Computed values

When As_Sn in a sheet of SnAc2At2 (1 of 7 replaced) is calculated with DFT (r2SCAN) (remark: doubtful: the k-mesh, or the interpolation on it, may be too coarse), the total spin moment ms of the cell is 0.494 μ_B and the maximum spin magnetic moment on a single atom is 0.014 μ_B.
We ran hybrid DFT (HSE06) on a (110) slab of WTa3 (thickness of about 9 Å, with substitution of the outermost W by Re) and found that its vacuum work function is 4.8 eV.
We ran DFT (PBEsol) on Pt_Co in NiPdCoMn (P4_2/mmc, #131) (1 of 8 replaced) and found that its density of states within about 0.4 eV of the Fermi energy is 1.242 states/eV per atom, its spin polarization near the Fermi level is -1.87 %, its total spin moment ms of the cell is 43.04 μ_B and its maximum spin magnetic moment on a single atom is 3.209 μ_B.
We ran DFT (PBEsol) on neutral V_Rh in Rh2Ba3O7 (I4/mmm, #139) (24-atom cell, chemical potentials of the pure elements) (remark: doubtful) and found that its defect formation enthalpy ΔHf is 3.4 eV.
We ran DFT (PBEsol) on the (10-10) C14 Ni3Nb2Si surface (12.5-Å-thick slab) and found that its density of states within about 0.2 eV of the Fermi energy is 1.381 states/eV per atom.
We ran hybrid DFT (HSE06) on a (001) slab of In8Mg (thickness of about 10 Å, with substitution of the outermost In by Cd) and found that its vacuum work function is 4.2 eV.
When Ga substituting for Al in Y3ZnAl2 (P4/mmm) (1 in 8) is calculated with HSEsol, the density of states within about 0.4 eV of the Fermi energy is 0.413 states/eV per atom.
We ran DFT (r2SCAN) on the (001) CoRh2Ir8 surface (C2/m, #12) (11.6-Å-thick slab) and found that its vacuum work function is 4.9 eV.